Ni₂YbO₄ (C2/m) | DFT-r2SCAN | volume 11.1 Å³/atom
NiFe₇ (Pmmm), +1% equibiaxial strain in (100) | DFT-PBEsol | volume 11.1 Å³/atom